dissociation step *AlH(CH₃)F → *AlHF + *CH₃ on the (110) facet of RhAl terminated by both Al and Rh / RPBE//rev-vdW-DF2 / activation barrier from the adsorbed reactant 0.88 eV / energy of the transition state relative to the gas-phase reactant -1.16 eV
NEt3 adsorbed on β-Si3N4(0001) with 6.0 F and 6.0 NH per nm², coverage 0.67 × 10¹⁴ cm⁻², molecular state / r2SCAN+rVV10 / shortest nonbonded distance from adsorbate H to surface F 2.37 Å
the aqueous cleavage of the Si-Si bond of SiH2(OH)-Si(SiH3)3 (a cluster model of silicon) by OH⁻, 3 further explicit waters, etchant at 1 mol/L, associative path / ωB97M-V/SMD//B3LYP-D4 (remark: this method missed its lab check; the change with temperature is unreliable) / Gibbs energy barrier at 80 °C (largest rise from the reactants or any minimum reached first) 61.2 kJ/mol / log10 of the Eyring rate per bond in s⁻¹ (80 °C, 1 mol/L of etchant) 3.8
splitting of adsorbed SiHN(C(CH₃)(NCH₃))(CH₃) into surface-bound SiH and N,N'-dimethylacetamidinate fragments on the (10-15) face of ruthenium, Me-amd: N,N'-dimethylacetamidinate / harmonic transition-state theory on optB88-vdW//rev-vdW-DF2 (remark: the same calculation in rev-vdW-DF2 missed its lab check on barriers; a lower path, on which other bonds change too, may exist) / log10 of the forward rate constant in s⁻¹ (200 °C) 4.6 / log10 of the forward rate constant in s⁻¹ (300 °C) 6.2 / log10 of the forward rate constant in s⁻¹ (400 °C) 7.3 / log10 of the backward rate constant in s⁻¹ (300 °C, per site at unit coverages) -1.1
bare (110) surface of rutile TiO₂, surface O atom (bonded to 3 Ti; 2.5 Å below the surface's top heavy atom; one of 6 alike) / r2SCAN+rVV10 / shortest bond length O-Ti 1.84 Å / longest bond length O-Ti 2.10 Å
Al/Sc-terminated Al₃Sc(111) with adsorbed CH₃N(CH₂)CH₂ / r2SCAN+rVV10//rev-vdW-DF2 (remark: the same calculation in rev-vdW-DF2 missed its lab check) / formation energy (against CH4(g), NH3(g) and H2(g)) 2.67 eV
substrate-free 1L 2H-WS₂ containing an intralayer Ti interstitial / r2SCAN+rVV10 (remark: the same atoms are lower as another defect; not checked against measurements) / binding energy of the free neutral atom to the sheet (positive if bound) 0.65 eV
amorphous InGaZnO₄ bearing 6.9 OH groups per square nanometer, Si atom (bonded to 2 H and 2 Cl, and to O of the surface) of intact adsorbed SiH2Cl2, adsorption density 0.86 nm⁻² / r2SCAN ΔSCF on r2SCAN+rVV10 geometries (remark: not checked against measurements; one small patch, and a learned potential made the glass; the surface is metastable, as it has a lower form; at best metastable, as a reacted form is lower) / core-level Si 2p3/2 binding-energy shift (relative to Si bonded to 2 H and 2 Cl in gaseous SiH2Cl2) -1.74 eV / initial-state part of the Si 2p3/2 shift (relative to Si bonded to 2 H and 2 Cl in gaseous SiH2Cl2) -0.45 eV / final-state (screening) part of the Si 2p3/2 shift (relative to Si bonded to 2 H and 2 Cl in gaseous SiH2Cl2) -1.29 eV
reaction Mo((CH3)3CN)2(CH3NCH2)(N(CH3)2)* → Mo((CH3)3CN)2(N(CH3)2)* + CH3NCH2* on Mo(321) / rev-vdW-DF2 (remark: this method puts whole depositions too far uphill) / reaction energy (each species adsorbed separately) -1.39 eV
rutile SnO₂ (P4₂/mnm), iron replacing tin, charge +1, spin 3/2, about D2h symmetry, nucleus: Sn with 6 O at 2.06 to 2.08 Å, 5.74 Å from the atom with the most spin, mean of 8 alike / HSE06 (remark: the ground state is unsure) / net spin on the atom (in its Voronoi cell) 0.000 electrons
gas-phase reaction Ta(tBu)F4 → TaF4 + tBu / a collision-limit estimate on ωB97M(2)//PBE0-D3(BJ) (remark: not checked against measurements) / log10 of an upper bound on the high-pressure rate constant in s⁻¹ (200 °C) -9.0 / log10 of an upper bound on the high-pressure rate constant in s⁻¹ (300 °C) -4.0 / log10 of an upper bound on the high-pressure rate constant in s⁻¹ (400 °C) -0.5
ZB GaAs, complex of nitrogen replacing arsenic and an arsenic-site vacancy, charge 0, spin 1/2, about C1 symmetry, nucleus: Ga with 4 As at 2.45 to 2.46 Å, 4.09 Å from the atom with the most spin / PBEsol on HSE06 geometries (remark: this charge is never the stable one) / net spin on the atom (in its Voronoi cell) 0.021 electrons
Si–O bond cleavage in SiH(OSiH₃)₂–OSiH₃ (HSQ cluster model) by H2O in aqueous solution, microsolvated by 3 additional waters, in pure water, associative channel / ωB97M-V/C-PCM//B3LYP-D4 (remark: this method missed its lab check; in ωB97M-V/SMD it lies below a neighboring minimum, so is no barrier from that side) / Gibbs energy of the second transition state relative to the separated reactants (H transfer, 25 °C) 83.5 kJ/mol / Gibbs energy of the third transition state relative to the separated reactants (Si-O breaks and H transfer, 25 °C) 85.3 kJ/mol
hexagonal wurtzite AlN(0001) slab between the O-terminated (101) surfaces of two IrO₂ electrodes shorted together, single-domain slab with 8 cation planes, rutile-structured IrO₂ strained to match it / r2SCAN+rVV10 (remark: not checked against measurements; an electrode reconstructed; an interface reacted) / out-of-plane polarization in the film's middle as a share of the bulk's 99 %
LiTaO₃ (R3c), LiNbO₃ structure, under uniaxial tensile stress along [2-1-13] / r2SCAN / stiffness of the softest long-wavelength acoustic wave (at 7.5% tensile strain) 24.2 GPa
hydroxylated monoclinic HfO2(-111), with 2.3 terminal OH and 2.3 bridging OH per nm², surface Hf atom (bonded to 6 O, and to Br of the adsorbate; 2.0 Å below the adsorbate-free surface's top heavy atom) beside reacted HBr (split into Br (on Hf) and H (on O)), coverage 0.76 per nm² / PBEsol ΔSCF on r2SCAN+rVV10 geometries (remark: its lab check passed, but had no case like this; other products may be lower; less sure for a transition metal in a compound) / core-level Hf 4f7/2 binding-energy shift (relative to the substrate's own line) 0.13 eV
monoclinic ZrO₂, complex of niobium replacing zirconium and hydrogen at an interstitial site, charge state 0, C1 symmetry / HSE06 at r2SCAN's lattice / bond length H-Nb (at the defect) 1.695 Å
P substituting for W at the coincidence interface of tetragonal WSi2(110) with Si-terminated 3C-SiC(111), solute on an W site 3.5 Å from the interface, one per 0.71 nm², 4:9 cell match, 0.2° rotation, SiC strain -1.7% and -2.5% / r2SCAN (remark: not checked against measurements; an idealized interface, with no sites tried inside the SiC) / segregation energy from a substitutional site in bulk WSi2 (negative if bound) -1.44 eV
gas-phase reaction ScCp3 + HF → ScCp2F + CpH / PBE0-D3(BJ) / magnitude of the transition state's imaginary frequency 541 cm-1 / F-H distance in the transition state (breaking bond) 1.117 Å / Sc-C distance in the transition state (breaking bond) 3.670 Å / C-H distance in the transition state (forming bond) 1.489 Å / Sc-F distance in the transition state (forming bond) 2.093 Å
oxygen vacancy with incorporated nitrogen near the interface between amorphous Al₂O₃ and the amorphous InGa₃Zn₂O₈ beneath it, distance from interface 1 into the amorphous InGa₃Zn₂O₈: 4.9 Å / TASK (remark: one site in one model; the glass itself may hold the carrier; includes a wider rearrangement of the stack; the same calculation in HSE06 missed its lab check) / transition level above valence band of amorphous InGa3Zn2O8 (+3/+2) 0.52 eV / transition level above valence band of amorphous InGa3Zn2O8 (+2/+1) 0.90 eV
sulfur ad-atom on a free-standing GaS sheet one layer thick / HSE06 (remark: the defect holds the carrier little better than the perfect sheet does; such values missed their lab check) / transition level above valence band (+2/+1) -0.24 eV / transition level below conduction band (+2/+1) 3.48 eV / transition level relative to the vacuum level (+2/+1) -7.02 eV
the reaction TaBr5* + AlH2* → TaBr4* + AlH2Br* on Al-terminated Al3Ta(110) / r2SCAN+rVV10//rev-vdW-DF2 (remark: the same calculation in rev-vdW-DF2 missed its lab check; only an estimate, as no saddle converged) / activation barrier from the separately adsorbed reactants 0.07 eV
oxygen vacancy (V_O) in amorphous indium gallium oxide with In:Ga = 1:2, independent structural model 8 with 180 atoms / DD-PBE0 (remark: a learned potential made the glass; not checked against measurements; corrected for the glass's own relaxation) / transition level below conduction band (+2/0, between each charge's most stable site) 0.28 eV
low quartz (SiO₂), iron replacing silicon, lowest-energy configuration for each charge state / r2SCAN (remark: not checked against measurements) / relaxation volume (charge +1, Fermi level at the valence band top) -2.7 Å³ / relaxation volume (charge +1, Fermi level at the conduction band bottom) 12.3 Å³